crystal & space group & system & method & remark & result \\
\hline
ScN & Fm-3m & in shear on (001) along [110], other stresses relaxed & RPBE & - & Cauchy shear stress at 1.4% shear strain 2.27 GPa; Cauchy shear stress at 3.5% shear strain 5.65 GPa; Cauchy shear stress at 7% shear strain 11.1 GPa; Cauchy shear stress at 10.5% shear strain 16.1 GPa; Cauchy shear stress at 14% shear strain 20.3 GPa; Cauchy shear stress at 17.5% shear strain 23.6 GPa \\
C & Fd-3m, no. 227 & complex of a carbon interstitial and substitutional arsenic (C_i–As_C), charge 0, spin 1/2, about Cs symmetry, nucleus: C with 4 C at 1.45 to 1.58 Å, 2.22 Å from the atom with the most spin, mean of 2 alike & PBEsol on HSE06 geometries & its atoms moved far from the named sites & A_iso(¹³C) 66.1 MHz; dipolar ¹³C hyperfine coupling constant T (A∥ = a_iso + 2T) 5.31 MHz; local spin population from Voronoi analysis 0.041 electrons \\
β-Si3N4(0001) with 6.0 NH2 and 6.0 NH per nm² & - & band of the free N-H stretch of weakly hydrogen-bonded NH2 bonded to Si (one mode per cell) at the reacting site before the step N-HfCl2(NH2)* + NH3 → N-HfCl(NH2)2* + HCl (earlier: HfCl4 binds at N-H and loses Cl as HCl, then NH3 replaces the grafted group's Cl with NH2, releasing HCl), 1.5 nm² cell & PBEsol & - & avg. bond length (stretching bonds) 1.022 Å \\
layer of O adatoms on Ru(10-11) & - & O coverage of 15.1 atoms/nm² & RPBE on rescaled rev-vdW-DF2 geometries & the same calculation in rev-vdW-DF2 missed its lab check on pure metals & per-O average adsorption energy relative to gaseous H2O minus gaseous H2, negative if exothermic 0.70 eV \\
amorphous In-Ga-Zn oxide (In:Ga:Zn = 1:3:6) & - & Zn atom (with a share of the trapped electrons; neighbours O at 1.96, 2.00 and 2.17 Å; nearest metal Zn at 2.57 Å; 1.63 Å from the defect) at an O vacancy (charge 0; the missing O was bonded to 4 Zn; nearest metals Zn at 1.6 Å, Zn at 1.8 Å, Zn at 1.9 Å, Zn at 2.6 Å and Ga at 3.5 Å) & LAK on r²SCAN geometries & such values missed their lab check; a learned potential made the glass & ⁶⁷Zn quadrupolar coupling constant C_Q 20.5 MHz; EFG tensor asymmetry 0.84 \\
ZrC & Fm-3m, no. 225 & diffusion of interstitial fluorine, ground state F on a C site with the C atom pushed out, 1 bar each of HF and H2, dilute limit, no compound formation & RPBE + harmonic transition-state theory on rescaled r²SCAN geometries and vibrations & not checked against measurements; reaching this path from the most stable site may cost more & log₁₀ of the permeability Φ (atoms m⁻¹ s⁻¹) at 100 °C -57.0; log₁₀ of the permeability Φ (atoms m⁻¹ s⁻¹) at 400 °C -23.6; log₁₀ of the permeability Φ (atoms m⁻¹ s⁻¹) at 800 °C -8.1 \\
Al on Ta's site in a stack of amorphous Ta2O5 between TiN(001) electrodes with 5.2 more O per nm² & - & d = 2.8 Å from the electrode's outermost plane, interface 1, 1 N + 6 O coordination, 8.6×10¹³ cm^-2 & LAK & one site in one model; includes a wider rearrangement of the stack; not checked against measurements & formation energy at the electrode's Fermi level (against fcc Al and bcc Ta) 0.82 eV \\
x = 1.75 composition of a-SiOₓ modeled by Si40O70 & - & reaction Si-O + H2 → Si-H + H-O of one molecule with one Si-O bond, single typical site, bond length 1.62 Å, target Si coordination: 4 O, leaving O coordination: 2 Si, bond angle at O: 125°, molecule alongside but not yet reacted & r²SCAN+rVV10 & the glass is a bond-switching model & Si(attacked)–O(leaving) distance 1.63 Å; distance between the attacked Si and the attacking H of the molecule 3.40 Å; attacking hydrogen–transferred hydrogen separation 0.74 Å; O(leaving)–H(transferred) distance 4.09 Å \\
bare (111)-oriented rhodium surface & - & ordered monolayer of C6H6O (R-OH → RO* + ½ H2, R = phenyl), molecular coverage 4.02 nm⁻², 2 per periodic cell & BEEF-vdW on rev-vdW-DF2 geometries & this kind of calculation missed its lab check; such changes were mostly too negative; a ring has leant over, and binds through its carbons & change in work function after coating (Δφ) -0.69 eV \\
InAl3P4 & P-43m, no. 215 & gallium on the aluminum site (GaAl), alloy with ordered site occupancies & HSE06 & - & sole stable charge state 0.00 e \\
GaAs & F-43m, no. 216 & titanium on the gallium sublattice at the Ga-core Lomer dislocation, Burgers vector 1/2⟨110⟩, line along ⟨110⟩, glide plane (001), core structure: 5/7 ring, one defect per 16.0 Å of line & HSE06 on r²SCAN geometries & the same calculation in r2SCAN missed its lab check in Si; may be much too strong, as the cell's other dislocations add to the shear; the crystal between the cell's cores is strongly sheared & defect–dislocation binding energy at EF = EV + 0.28 eV, positive for attraction 0.72 eV; defect–dislocation binding energy at EF = EV + 0.69 eV, positive for attraction 0.53 eV \\
amorphous In-Ga-Zn-O (In:Ga:Zn = 2:1:1) & - & H on metal at an O vacancy holding one H (charge +1) & r2SCAN & such values missed their lab check, which had only other elements; a learned potential made the glass; some sites include a lasting rearrangement of the glass & size of the quadrupole coupling C_Q of ²H, mean over the 4 sites where it's bonded to 1 In and 1 Ga 0.065 MHz; size of the quadrupole coupling C_Q of ²H, mean over the 3 sites where it's bonded to 1 In and 1 Zn 0.062 MHz \\
AlEt3 adsorbed on fluorinated β-Ga2O3(010), with 2.9 terminal F and 8.7 bridging F per nm² & - & coverage 0.73 per nm², reacted: split into AlC2H5 (on F) and 2 × C2H5 (on Ga), 2 Al-C bonds opened & r²SCAN+rVV10 & not checked against measurements; counts from the monomer, though the vapour can be largely dimers; the surface is metastable, as it has a lower form; other products may be lower & reaction energy for chemisorption from the gas, with reaction at the surface (negative = exothermic) -4.28 eV \\
TiB2 & P6/mmm, no. 191 & germanium on the titanium site (GeTi) & r2SCAN & not checked against measurements; may not be converged with the cell's size & heat of solution of germanium (references: bulk Ge and bulk Ti) 7.58 eV \\
rock salt AlN with Ga on 16.7% of the cation sites and Gd on 16.7% of the cation sites & - & stress-free, one quasi-random Al32Ga8Gd8N48 cell & r²SCAN+rVV10 & this method missed its lab check & energy referenced to the wurtzite polymorph 450.1 meV per formula unit \\
attack by H2F3⁻(aq) on the SiON model cluster Si(OSiH3)(NH2)2-NHSiH3 with rupture of the Si–N bond & - & 3 additional explicit H₂O, etchant at 1 mol L⁻¹, associative reaction path & r²SCAN-D4/SMD//B3LYP-D4 & this method missed its lab check & G(reactant complex) − G(separated reactants) at 25 °C 7.3 kJ mol⁻¹; ΔG‡(TS1) vs. separated reactants (Si–F formation, 25 °C) 22.4 kJ mol⁻¹; Gibbs free energy of the first intermediate (adduct) relative to the separated reactants at 25 °C -44.8 kJ mol⁻¹; relative free energy of the second transition structure (H transfer) at 25 °C, with the sum of the isolated reactants set to zero -38.9 kJ mol⁻¹; Gibbs free energy of the second intermediate (adduct) relative to the separated reactants at 25 °C -55.7 kJ mol⁻¹; relative Gibbs energy of the third transition state (Si-F bond formation, 25 °C, separated reactants = 0) -18.6 kJ mol⁻¹ \\
3C-GaP & - & complex of sulfur on the phosphorus site and sulfur on the phosphorus site (SP–SP), charge +1, spin 1/2, about C2v symmetry, nucleus: S with 4 Ga at 2.38 to 2.53 Å, part of the defect, 2.53 Å from the atom with the most spin, mean of 2 alike & HSE06 & this charge is never the stable one; the isotropic part lacks core polarization & smallest-magnitude principal value of the ³³S hyperfine tensor 113 MHz; intermediate-magnitude principal value of the ³³S hyperfine tensor 114 MHz; ³³S principal hyperfine coupling constant of largest magnitude 132 MHz \\
As at the Σ5 (310)[001] symmetric tilt grain boundary in fcc Cu & - & one solute atom per 0.81 nm² & RPBE & only its sign in r2SCAN was checked against measurements & ΔW_sep per solute atom (Rice-Wang), as-cleaved solute site, negative for embrittlement -0.77 eV \\
an NbOI2-type monolayer of NbOI2 & - & at +1% biaxial strain, relaxed from a polar start & r²SCAN+rVV10 & not checked against measurements & valence band maximum relative to the vacuum above (at X) -5.525 eV; CB edge position (Y point) vs. top vacuum level -4.331 eV \\
HfZrO4 & P-1, no. 2 & platinum on the zirconium site (PtZr), alloy with ordered site occupancies & r²SCAN with HSE06 band edges & - & lowest stable defect charge state -4 e \\
hydrogen interstitial (H_i) in amorphous In-Hf oxide with In:Hf = 5:1 & - & number of atoms: 155, sample index: 4 & HSE06 + transition-state theory with r²SCAN prefactors & a learned potential made the glass; the activation energy is too high, to judge by measurements on In-Ga-Zn oxides & log10 D_eff [cm²/s] (T = 100 °C, EF = CBM, trapping at q = -1) -18.4; log10 D_eff [cm²/s] (T = 200 °C, EF = CBM, trapping at q = -1) -14.8; log10 D_eff [cm²/s] (T = 300 °C, EF = CBM, trapping at q = -1) -12.4; log10 D_eff [cm²/s] (T = 400 °C, EF = CBM, trapping at q = -1) -10.7 \\
Pd & Fm-3m, no. 225 & [100] tensile deformation with full transverse and shear relaxation & r2SCAN & a lower, probably false magnetic state was set aside; past the first instability in r2SCAN & E_strain at tensile strain ε = 7.5% 18.3 meV per atom; E_strain at tensile strain ε = 10% 33.4 meV per atom; E_strain at tensile strain ε = 12.5% 54.6 meV per atom; E_strain at tensile strain ε = 15% 81.9 meV per atom; E_strain at tensile strain ε = 17.5% 114.8 meV per atom; E_strain at tensile strain ε = 20% 152.5 meV per atom \\
diamond-cubic Ge & Fd-3m, no. 227 & substitutional cobalt (CoGe), at the measured lattice, charge -1, spin 1, about C3v symmetry, nucleus: Ge with 4 Ge at 2.44 to 2.46 Å, 3.99 Å from the atom with the most spin, mean of 3 alike & DD-PBE0 on HSE06 geometries & a mean over unlike nuclei or directions; sensitive to the k-mesh; the isotropic part lacks core polarization & ⁷³Ge Fermi contact hyperfine interaction -1.85 MHz; ⁷³Ge dipolar hyperfine constant T (A∥ = a_iso + 2T) 0.23 MHz \\
one C atom on free-standing monolayer h-BN with a four-atom hole (one N and its three neighbours) whose 6 rim atoms are replaced by O & - & - & RPBE-D3(0) on r²SCAN+rVV10 geometries & barely checked against measurements; the atom pulls one of the sheet's from its place & adsorption energy at the most favorable site (isolated-atom reference, positive if exothermic) 3.86 eV; energy of the deepest site relative to adsorption on the pristine sheet -2.83 eV \\
bulk MgO & Fm-3m & etch reaction MgO(s) + 2 HCl(g) + 2 PEt3(g) → MgCl2(PEt3)2(g) + H2O(g) & RPBE//r²SCAN+rVV10 & only r2SCAN+rVV10 has a lab check's verdict & overall energy of reaction per atom etched -0.88 eV \\
hydroxylated m-HfO2(-111) slab with 2.3 singly coordinated and 2.3 bridge-bonded OH groups per nm² of surface & - & N atom (in C16H40N4Ta; bonded to 2 C and Ta; one of 2 alike) of reacted Ta(NtBu)(NEt2)3 (turned into C16H40N4Ta (with H from the slab, on O)), adsorbed at an areal density of 0.57/nm² & r²SCAN on r²SCAN+rVV10 geometries & other products may be lower & atoms-in-molecules (AIM) charge on N in the ground state -1.25 e; Bader atomic charge q(N) in the core-hole final state, hole charge counted -1.18 e; adsorbate Bader electron gain in the core-hole state (overstates charge transfer) 0.12; range (max − min) of N 1s shifts over like atoms in the initial-state approximation 0.19 eV \\
Rh/Pt(100), single adatom at a close-packed step & - & - & transition-state theory on r²SCAN+rVV10 & this method missed its lab check on barriers; functionals disagree on its spin & k_hop,down per path (T = 25 °C) 2.3e-09 s⁻¹; k_hop,down per path (T = 100 °C) 4.2e-05 s⁻¹; k_hop,down per path (T = 250 °C) 3.0 s⁻¹; k_hop,down per path (T = 400 °C) 1500 s⁻¹ \\
rutile TiO2 & P42/mnm, no. 136 & palladium on the titanium site (PdTi), charge -2, spin 1, about D2h symmetry, nucleus: Ti with 6 O at 1.86 to 2.03 Å, 3.53 Å from the atom with the most spin, mean of 4 alike & r²SCAN on HSE06 geometries & - & local spin population from Voronoi analysis 0.028 electrons \\
Mo(110) with no preadsorbed species & - & gain peak (mostly the C-H stretch of CH3 bonded to Mo and Si) in the infrared difference spectrum (after less before, reacting groups only, field normal to the surface, 20 cm-1 line width) of the step SiHMe3 → SiMe3* + H*, supercell cross-section 1.1 nm² & r²SCAN+rVV10 & such values missed their lab check in r2SCAN+rVV10; the product may have lower forms & harmonic normal-mode frequency 3024 cm^-1 \\
N diffusion along the coincidence interface of Mo(110) with Ta-terminated WC-type TaN(0001) & - & matched at 15:14 surface cells, rotated by 0.4°, TaN strained by 1.4% and -0.7% & r2SCAN & this method missed its lab check; an idealized interface & Q = E_f + Em along [-111] (E_f = 0 if no defect must form) 2.52 eV; Q = E_f + Em along [1-12] (E_f = 0 if no defect must form) 2.52 eV; activation energy difference relative to bulk diffusion, along the easiest direction 1.73 eV; lowest grain-boundary diffusion activation energy relative to bulk, including the segregation energy -0.65 eV \\
Ge–Ge bond scission in GeH(OH)2-GeH3 (Ge cluster model) by aqueous OH⁻ in the presence of N(CH3)4⁺ & - & microsolvated by 3 additional H2O, c(preassociated etchant) = 1 mol/L, associative path & r²SCAN-D4/SMD//B3LYP-D4 & this method missed its lab check; ωB97M-V's barriers for Ge and SiGe are far above those from measured etch rates & effective activation Gibbs energy at 25 °C (maximum rise above the lowest preceding minimum, reactants included) 56.9 kJ mol⁻¹; log10 of the per-bond transition state theory rate in s⁻¹ at 25 °C with 1 M preformed etchant complex 2.8 \\
aqueous-phase hydrolysis of the Ge-O linkage by water in the Ge(OH)3-OGe(OH)3 cluster representing GeO2 & - & neat H₂O, associative path, 4 added explicit H₂O & LC-ωPBE-D3(BJ)/SMD//B3LYP-D4 & this method missed its lab check; the change with temperature is unreliable & log10 k (Eyring, per bond, k in s⁻¹, 80 °C, pure water) 2.3; log10 k (Eyring, per bond, k in s⁻¹, 160 °C, pure water) 1.9 \\